Computed values

trigonal LaNb7O19 (P321), Nb 3d core level, reference: niobium, in space group 229 / r²SCAN / core-level binding energy referenced to the VBM 205.01 eV / core-level shift (CLS) 2.71 eV / initial-state term of the binding energy shift ΔEB 1.17 eV / screening contribution to ΔEB 1.55 eV
downeyite (SeO2), Se 3d5/2 core level / HSE06 / core-level binding energy referenced to the VBM 55.72 eV
hexagonal antiperovskite Ba3BiN, Bi 4f core level, reference: bismuth, in space group 166 / r²SCAN / core-level binding energy referenced to the VBM 155.67 eV / core-level shift (CLS) -1.33 eV / initial-state term of the binding energy shift ΔEB -1.58 eV / screening contribution to ΔEB 0.24 eV
wolframite InTaO4, Ta 4f7/2 core level / HSE06 / core-level binding energy referenced to the VBM 22.47 eV
cubic Zn8Se7S (F-43m), Se 3d core level, reference: 2H-NbSe2, in space group 194 / r²SCAN / core-level binding energy referenced to the VBM 53.44 eV / core-level shift (CLS) 0.34 eV / initial-state term of the binding energy shift ΔEB -0.47 eV / screening contribution to ΔEB 0.81 eV
monoclinic AlWO4 (C2/m), O 1s core level / r2SCAN+U / core-level binding energy referenced to the VBM 529.28 eV
PbZrO3 (Pbam), Pb 4f core level, reference: lead, in space group 225 / r²SCAN / core-level binding energy referenced to the VBM 136.58 eV / core-level shift (CLS) -0.32 eV / initial-state term of the binding energy shift ΔEB -1.86 eV / screening contribution to ΔEB 1.54 eV
rutile GeO2 (P42/mnm), O 1s core level, reference: IrO2, in space group 136 / r²SCAN / core-level binding energy referenced to the VBM 529.40 eV / core-level shift (CLS) -0.60 eV / initial-state term of the binding energy shift ΔEB -2.56 eV / screening contribution to ΔEB 1.96 eV
rhombohedral ZnInAsTe (R3m), As 3d5/2 core level / HSE06 / core-level binding energy referenced to the VBM 39.67 eV
rhombohedral BaZr4(PO4)6 (R-3), O 1s core level, reference: IrO2, in space group 136 / r²SCAN / core-level binding energy referenced to the VBM 529.04 eV / core-level shift (CLS) -0.96 eV / initial-state term of the binding energy shift ΔEB -3.65 eV / screening contribution to ΔEB 2.69 eV
tetragonal MgIn2GeN4 (I-42m), In 3d core level, reference: indium, in space group 139 / r²SCAN / core-level binding energy referenced to the VBM 442.88 eV / core-level shift (CLS) -1.02 eV / initial-state term of the binding energy shift ΔEB -2.17 eV / screening contribution to ΔEB 1.15 eV
tetragonal Li2SrGeS4 (I-42m), Sr 3d core level, reference: strontium, in space group 225 / r²SCAN / core-level binding energy referenced to the VBM 132.90 eV / core-level shift (CLS) -1.30 eV / initial-state term of the binding energy shift ΔEB -2.71 eV / screening contribution to ΔEB 1.40 eV
rhombohedral B4C (R-3m), C 1s core level / HSE06 / core-level binding energy referenced to the VBM 283.16 eV
orthorhombic CaMoO3, O 1s core level / HSE06 / core-level binding energy referenced to the VBM 528.75 eV
orthorhombic perovskite BiInO3 (Pna21), Bi 4f core level, reference: bismuth, in space group 166 / r²SCAN / core-level binding energy referenced to the VBM 157.15 eV / core-level shift (CLS) 0.15 eV / initial-state term of the binding energy shift ΔEB -1.08 eV / screening contribution to ΔEB 1.23 eV
BaFe2S3 (Pm), S 2p core level, reference: 2H-TaS2, in space group 194 / r²SCAN / core-level binding energy referenced to the VBM 161.10 eV / core-level shift (CLS) 0.29 eV / initial-state term of the binding energy shift ΔEB -0.03 eV / screening contribution to ΔEB 0.33 eV
rhombohedral BaNi4O8 (R-3m), Ba 3d core level, reference: barium, in space group 229 / r²SCAN / core-level binding energy referenced to the VBM 779.52 eV / core-level shift (CLS) -0.98 eV / initial-state term of the binding energy shift ΔEB -2.84 eV / screening contribution to ΔEB 1.86 eV
HfZrO4 (P-4m2), Zr 3d core level, reference: zirconium, in space group 194 / r²SCAN / core-level binding energy referenced to the VBM 179.49 eV / core-level shift (CLS) 0.69 eV / initial-state term of the binding energy shift ΔEB -1.40 eV / screening contribution to ΔEB 2.10 eV
orthorhombic BaAl4O7 (Pnma), Al 2p3/2 core level / HSE06 / core-level binding energy referenced to the VBM 70.46 eV
monoclinic ZrVO4 (P2/c), Zr 3d5/2 core level / r2SCAN+U / core-level binding energy referenced to the VBM 181.33 eV
orthorhombic MgB7 (Imma), Mg 2p3/2 core level / HSE06 / core-level binding energy referenced to the VBM 49.43 eV
orthorhombic SiO2 (Ibam), Si 2p core level, reference: silicon, in space group 227 / r²SCAN / core-level binding energy referenced to the VBM 100.06 eV / core-level shift (CLS) 1.27 eV / initial-state term of the binding energy shift ΔEB -1.50 eV / screening contribution to ΔEB 2.77 eV
beta-V2O5 (P21/m), O 1s core level / HSE06 / core-level binding energy referenced to the VBM 526.46 eV
Bi2Al4O9 (Pbam), Al 2p3/2 core level / HSE06 / core-level binding energy referenced to the VBM 71.10 eV